Simulation summary

At the r²SCAN+rVV10 level, Ag₄(AsO₄)Cl (space group P2₁) shows a density of 6.53 g/cm^3, an energy relative to competing phases of 13 meV per atom and a cohesion energy of 3.58 eV atom⁻¹. At the r²SCAN+rVV10 level, PbSnTe₂ (space group R3̄m) shows a density of 7.31 g/cm^3, an energy relative to competing phases of 3 meV per atom and a cohesion energy of 3.28 eV atom⁻¹. According to DFT (r2SCAN), Hf₂Ni₂Sn (space group P3m1) has a density of 11.06 g/cm^3, a cohesion energy of 5.42 eV atom⁻¹ and a total density of states (TDOS) at E_F of 0.69 per eV per atom. At the r²SCAN+U level, Cr₈O₂₁ (space group P1̄) shows a density of 3.08 g/cm^3 and an energy relative to competing phases of 38 meV per atom. In experiments on Bi2TeSe2 (tetradymite structure, R-3m), the density is 7.94 g/cm³ (from X-ray cell). According to r²SCAN+rVV10, Bi2TeSe2 (space group P3m1) has a density of 7.40 g/cm^3, an energy relative to competing phases of 19 meV per atom and a cohesion energy of 2.97 eV atom⁻¹. At the DFT (r2SCAN) level, Li₅CoNi₂Si₄ (space group P3̄m1) shows a density of 3.87 g/cm^3, an energy relative to competing phases of 28 meV per atom, a cohesion energy of 3.76 eV atom⁻¹ and a total density of states (TDOS) at E_F of 0.27 per eV per atom. According to DFT (r2SCAN), MnTh₂N₄ (space group I4/mmm) has a density of 10.53 g/cm^3 and a cohesion energy of 6.39 eV atom⁻¹. According to DFT (r2SCAN), strontium metatantalate (space group P4/mmm) has a density of 7.31 g/cm^3. According to DFT (r2SCAN), Ta₃W₂GeC₄ (space group P6̄m2) (nonmagnetic calculation) has a density of 14.34 g/cm^3, a cohesion energy of 7.75 eV atom⁻¹ and a total density of states (TDOS) at E_F of 0.35 per eV per atom. According to DFT (r2SCAN), potassium chromium disulfide (space group R3̄m) has a density of 3.16 g/cm^3, an energy relative to competing phases of -60 meV per atom and a cohesion energy of 3.82 eV atom⁻¹. At the DFT-PBE level, Ta₂IrB₂ (space group P4/mbm) shows a density of 15.83 g/cm^3, an energy relative to competing phases of 61 meV per atom, a cohesion energy of 7.93 eV atom⁻¹ and a total density of states (TDOS) at E_F of 0.59 per eV per atom. According to DFT (r2SCAN), MnVSe₂ (space group P3̄m1) has a density of 5.71 g/cm^3, an energy relative to competing phases of 17 meV per atom and a cohesion energy of 4.22 eV atom⁻¹.